Calculated properties

[HISS] gallium phosphide, Ni substituting for Ga (Ni_Ga), net spin moment: 2 μB for charge -1, 1 μB for charge -2 (remark: such barriers missed their lab check, and real ones can be far lower): classical capture barrier from the configuration-coordinate curves (electron capture at charge -1) = 0.63 eV, Marcus capture barrier (electron capture at charge -1) = 0.41 eV
[r2SCAN+rVV10] W(110) with 0.5 ML O in threefold hollows, (2×1), band of the antisymmetric W-O stretch of O bonded to Si and three W (the higher in wavenumber of 2 such; one mode per cell) at the reacting site after the step SiMe3(NMe2) → SiMe3* + NMe2*, lateral cell size 1.1 nm² (remark: the product may have lower forms): mean length of the stretching bonds = 2.143 Å, Cartesian force constant between the bond's two atoms (along the bond) = 7.4 eV/Å²
[r2SCAN with half a core hole] amorphous gallium zinc oxide with an atomic Ga:Zn ratio of 5:1, O atom (neighbours Ga at 1.86 Å (which has 4 O), Ga at 1.91 Å (4 O), Ga at 2.06 Å (5 O); 1.6 Å from the defect) at an O vacancy (charge +2; the missing O was bonded to 2 Ga and 1 Zn; nearest metals Ga at 2.0 Å, Ga at 2.1 Å, Zn at 2.5 Å, Ga at 3.6 Å and Zn at 3.7 Å) (remark: such values missed their lab check; a learned potential made the glass): shift of the onset of the O K-edge absorption (relative to the same atom without the defect) = 0.42 eV, shift of the centroid of the O K-edge absorption (relative to the same atom without the defect) = -0.36 eV
[HSE] silicon, pair made of substitutional B and substitutional Te (B_Si–Te_Si), net spin moment: 0 μB for charge +1, 1 μB for charge 0 (remark: depends on the cell's size): transition level above valence band (+1/0) = 1.04 eV, transition level below conduction band (+1/0) = 0.09 eV
[DD-PBE0 on r2SCAN geometries] interstitially incorporated Ir in amorphous CaMgSi2O6, net charge 0, mean of per-cell minimum-energy sites (remark: not checked against measurements; a learned potential made the glass): solution energy (against a free Ir atom) = -2.37 eV
[DD-PBE0 on HSE06 geometries] alpha-alumina, pair made of C substituting for Al and Ca substituting for Al (C_Al–Ca_Al), charge +1, spin 1/2, about C1 symmetry, nucleus: Al with 6 O at 1.84 to 1.97 Å, 3.85 Å from the atom with the most spin (remark: a lower, rearranged state exists): net spin on the atom (in its Voronoi cell) = 0.010 electrons
[HISS] interstitial H near the interface of Hf0.5Zr0.5O2/SiO2 on Si(001), within the amorphous SiO2 layer, 0.7 Å from its boundary with the upper (001) face of Si (interface 1), q = +1: bound to 2 Si, q = -1: bound to 1 Si (remark: one site in one model; a metastable level in HSE06; its rebonding leaves an atom further out short of a bond; not converged with the cell's size; its depth differs with its charge; the same calculation in HSE06 missed its lab check): transition level above valence band of Si (0/-1) = 1.03 eV
[harmonic transition-state theory on optB88-vdW//rev-vdW-DF2] the reaction CHCHCCH* → C2H2* + CHC* on Hf/N-terminated HfN(100) (remark: the same calculation in rev-vdW-DF2 missed its lab check on barriers): log10 of the forward rate constant in s⁻¹ (200 °C) = 0.2, log10 of the forward rate constant in s⁻¹ (300 °C) = 2.5, log10 of the forward rate constant in s⁻¹ (400 °C) = 4.1, log10 of the backward rate constant in s⁻¹ (300 °C, per site at unit coverages) = 6.3
[r²SCAN] wurtzite GaN (space group P63mc), Ca on Ga's site next to S on N's site, net spin 1 μB at charge +1 and 0 μB at charge 0 (remark: one charge would lose its carrier to a band; this method missed its lab check): transition level above valence band (+1/0) = -0.04 eV, transition level below conduction band (+1/0) = 2.41 eV
[ωB97M-V/C-PCM//B3LYP-D4] aqueous In-Sb scission with HBr as the etching species (In(OH)2(H2O)-SbH2 cluster for InSb), 3 additional explicit water molecules, 1 M preassociated etchant, incoming ligand binds to the metal first (remark: this method missed its lab check; the metal has fewer neighbors than in many solids, so may react far more easily than its film; the metal may hold too few waters; ωB97M-V's barriers on metals are below measured ones): Gibbs energy barrier at 25 °C (largest rise from the reactants or any minimum reached first) = 152.9 kJ/mol, log10 of the Eyring rate per bond in s⁻¹ (25 °C, 1 mol/L of preassociated etchant) = -14.0
[RPBE on rescaled r2SCAN geometries] one fluorine atom introduced into the amorphous Ta2N structure, in one cell, at the highest saddle of the easiest endless path, with nearby atoms Ta 2.00, Ta 2.18, N 2.23, Ta 2.39, Ta 2.43 Å away, without zero-point energy (remark: not checked against measurements; a site's energy may be too low, if the glass itself settled; a most stable site has a host atom moved to another place, and a lower one may have been missed; for H in metallic glasses such barriers are mostly above the measured ones; a learned potential made the glass): activation energy of diffusion = 2.56 eV
[RPBE] boundary diffusion of Re in hcp Ru along the (11-22)[1-100] symmetric tilt boundary (remark: the same calculation in r2SCAN missed its lab check): segregation energy from its most stable site in bulk Ru (negative if bound) = -0.04 eV
[RPBE//rev-vdW-DF2] surface reaction CH3C_ads → CH2C_ads + H_ads on Ti5Si3(0001), Si/Ti termination (remark: not checked against measurements; the program warned about an electronic state; an adsorbed atom has sunk below the surface): reaction energy (each species adsorbed separately) = -0.24 eV
[r2SCAN ΔSCF on r2SCAN+rVV10 geometries] hydroxylated wurtzite ZnO(0001) (5.6 bridging OH/nm²), surface Zn atom (bonded to 3 O, and to I of the adsorbate; 1.2 Å below the adsorbate-free surface's top heavy atom; one of 2 alike) beside reacted SiH2I2 (split into SiH2 (on O) and 2 × I (on Zn)), coverage = 0.92/nm2 (remark: its lab check passed, but had no case like this; the slab has an unscreened polarization field; the slab's own field lowers the top's lines by roughly 0.2 eV against the substrate's; other products may be lower): core-level Zn 2p3/2 binding-energy shift (relative to the substrate's own line) = 0.33 eV, initial-state part of the Zn 2p3/2 shift (relative to the substrate's own line) = 0.45 eV
[a mean-field microkinetic model on r2SCAN+rVV10//rev-vdW-DF2 (worse than guessing on published processes)] Ir growth on Ir(111) by thermal ALD with successive exposures to Ir(hexafluoroacetylacetonate)(CO)2, CH3CH2I and H2, doses: 10 Pa for 2 s then 100 Pa for 10 s then 100 Pa for 10 s, with 5 s purges, hfac: hexafluoroacetylacetonate (remark: this model missed its lab check; the model has no sink for the precursor's carbon, so any that stays limits growth): lowest temperature of the ALD window (scanned from 50 to 400 °C) = 175 °C
[r2SCAN+rVV10] amorphous GeSe2 network, reaction Ge-Se + HCl → Ge-Cl + H-Se of one molecule with one Ge-Se bond, scission of a representative 2.38 Å bond, with 4 Se around the attacked germanium and 2 Ge subtending 80° at the leaving selenium (remark: a learned potential made the glass): zero-point correction to the energy of the molecule beside the bond before it reacts (relative to the free gas and the empty glass) = 0.03 eV, zero-point correction to the reaction energy (from the free gas and the empty glass) = 0.05 eV